DFT results

Formula  Space group  Case  Functional  Remark  Result
rhombohedral Ra2LaSbO6  R-3  -0.75% uniaxial strain along [11-20]  DFT (PBEsol)  -  lattice parameter a 6.148 Å; cell length c 15.07 Å; density 8.207 g/cc; average nearest-neighbor distance 2.226 Å; smallest first-neighbour distance of radium 2.936 Å; maximum distance from Ra to its first-shell neighbors 3.221 Å
monoclinic Cd2Be4SOTe4  C2  -  DFT (PBEsol)  -  V/N 21.4 Å^3/atom
cubic Rb3NbSe4 (rubidium niobium selenide)  I-43m  -  DFT (r2SCAN)  without LO-TO splitting  top zone-centre optical mode 308 cm-1
Mo2Si3C5  R3m  +1% biaxial strain in the (0001) plane  hybrid DFT (HSE06)  -  V/N 11.3 Å^3/atom
tetragonal Mo-Cu compound MoCu2  I4/mmm  on the lattice of NbCu2  DFT (PBEsol)  -  bulk resistivity × MFP, basal plane 5.904 10⁻¹⁶ Ω m²; ρ0λ along c 12.44 10⁻¹⁶ Ω m²
CdHf3N4  Pm-3m  -  DFT (PBEsol)  -  V/N 11.8 Å^3/atom
orthorhombic Nb-Ni compound Nb4Ni  Fmmm  at 12 GPa  DFT (PBEsol)  -  density of states within about 0.2 eV of the Fermi energy 0.897 states/eV per atom
tetragonal MgGa2SiN4  I-42m  at 6 GPa  DFT (r2SCAN)  -  calculated lowest direct bandgap 3.775 eV